Formula, Functional, Remark, "Thermal conductivity (Allen-Feldman, 300 K) [W m-1 K-1]", 300 K thermal diffusivity [mm²/s]
"a-Hf–Zr–Al–Ba–O–N (20.2 at.% Hf, 9.9 at.% Zr, 4.9 at.% Al, 3 at.% Ba, 44.6 at.% O and 17.3 at.% N)", r2SCAN+rVV10, a learned potential made the glass; this method failed its lab check; its conductivities tend to be low, 0.762, 0.327
a-Ta24.6Zr4.7O70.8, r2SCAN+rVV10, a learned potential made the glass; this method failed its lab check; its conductivities tend to be low, 0.712, 0.317